Computed values

## N dangling bond backed by two Si and one Ga, with the N replaced by O, near the Si$_{3}$N$_{4}$/polar Al$_{0.25}$Ga$_{0.75}$N interfaces, 1.4 Å deep in a-Si$_{3}$N$_{4}$ beyond interface no. 1 (metal-polar Al$_{0.25}$Ga$_{0.75}$N(0001))
hybrid DFT (HSE06) results
remark: one site in one model; the defect moves or rebonds away from this site; not checked against measurements
ΔE$_{rxn}$ for passivation against O$_{2}$ and N$_{2}$ molecules at a mid-gap E$_{F}$ of Al$_{0.25}$Ga$_{0.75}$N (negative exothermic): -3.17 eV